Q: What does ωB97X-D3(BJ) give for gaseous MoCp(OH)2⁻ (triplet, anion of: (cyclopentadienyl)dihydroxomolybdenum)?
A: The Hirshfeld Nα − Nβ for each hydroxo ligand is 0.09.